Formula, Symmetry, Theory, Result
Be2Ga5Si2BAs10, #82, r²SCAN, misfit strain for the best symmetry-preserving match to Si(001) 0.0 %; smallest commensurate supercell area on Si(001) with at most 2% strain 30 Å²; in-plane strain for the best simple symmetry-conserving match to the silicon (001) substrate 0.0 %; epitaxial strain on Si(001) (best simple match) 0.0 %
Ca2Pb2ZrTi3O12, P4, r²SCAN, misfit strain for the best symmetry-preserving match to Si(001) 1.2 %; smallest commensurate supercell area on Si(001) with at most 2% strain 30 Å²; in-plane strain for the best simple symmetry-conserving match to the silicon (001) substrate 1.2 %; epitaxial strain on Si(001) (best simple match) 1.2 %
ZnGa6GeP8, #111, r²SCAN, misfit strain for the best symmetry-preserving match to Si(001) 0.1 %; smallest commensurate supercell area on Si(001) with at most 2% strain 30 Å²; in-plane strain for the best simple symmetry-conserving match to the silicon (001) substrate 0.1 %; epitaxial strain on Si(001) (best simple match) 0.1 %
BeZnGe2As4, #82, r²SCAN, misfit strain for the best symmetry-preserving match to Si(001) 1.6 %; smallest commensurate supercell area on Si(001) with at most 2% strain 30 Å²; in-plane strain for the best simple symmetry-conserving match to the silicon (001) substrate 1.6 %; epitaxial strain on Si(001) (best simple match) 1.6 %
SrBeSiO4, P4122, r²SCAN, misfit strain for the best symmetry-preserving match to Si(001) 0.8 %; smallest commensurate supercell area on Si(001) with at most 2% strain 15 Å²; in-plane strain for the best simple symmetry-conserving match to the silicon (001) substrate 0.8 %; epitaxial strain on Si(001) (best simple match) 0.8 %
Be5Zn7P8, #115, r²SCAN, misfit strain for the best symmetry-preserving match to Si(001) 0.1 %; in-plane strain for the best simple symmetry-conserving match to the silicon (001) substrate 0.1 %; epitaxial strain on Si(001) (best simple match) 0.1 %
BeZnGa4SnGeP8, P-421m, r²SCAN, misfit strain for the best symmetry-preserving match to Si(001) 0.0 %; smallest commensurate supercell area on Si(001) with at most 2% strain 30 Å²; in-plane strain for the best simple symmetry-conserving match to the silicon (001) substrate 0.0 %; epitaxial strain on Si(001) (best simple match) 0.0 %
tetragonal perovskite SrTaO2N, -, r²SCAN, misfit strain for the best symmetry-preserving match to Si(001) 3.1 %; smallest commensurate supercell area on Si(001) with at most 2% strain 222 Å²; in-plane strain for the best simple symmetry-conserving match to the silicon (001) substrate 3.1 %; epitaxial strain on Si(001) (best simple match) 3.1 %
Ca2MgCdZr2Ti2O12, #77, r²SCAN, misfit strain for the best symmetry-preserving match to Si(001) 0.6 %; smallest commensurate supercell area on Si(001) with at most 2% strain 59 Å²; in-plane strain for the best simple symmetry-conserving match to the silicon (001) substrate 0.6 %; epitaxial strain on Si(001) (best simple match) 0.6 %
Na2SrLa2ZrTi2O11, #100, r²SCAN, misfit strain for the best symmetry-preserving match to Si(001) 0.9 %; smallest commensurate supercell area on Si(001) with at most 2% strain 30 Å²; in-plane strain for the best simple symmetry-conserving match to the silicon (001) substrate 0.9 %; epitaxial strain on Si(001) (best simple match) 0.9 %
Be3ZnGe4As8, P-4, r²SCAN, misfit strain for the best symmetry-preserving match to Si(001) 0.4 %; smallest commensurate supercell area on Si(001) with at most 2% strain 30 Å²; in-plane strain for the best simple symmetry-conserving match to the silicon (001) substrate 0.4 %; epitaxial strain on Si(001) (best simple match) 0.4 %